formula; symmetry; method; bulk modulus K [GPa]
V3MoN2; P3m1; HSE; 280